Calculated properties

At the transition-state theory on optB88-vdW//r²SCAN+rVV10 level, RuO4 adsorbed on aminated m-HfO2(001) with 3.8 bridging NH2/nm² and 3.8 bridging OH/nm² (simulation cell cross-section 1.06 nm²) (remark: not checked against measurements; includes a rearrangement of the surface; the slab has a lower form) shows a Arrhenius activation energy of molecular desorption (250 °C) of 0.76 eV, a log10 of the rate constant of molecular desorption in s⁻¹ (150 °C) of 8.2, a log10 of the rate constant of molecular desorption in s⁻¹ (250 °C) of 9.9, a log10 of the rate constant of molecular desorption in s⁻¹ (350 °C) of 11.1 and a log10 of the rate constant of molecular desorption in s⁻¹ (450 °C) of 11.9.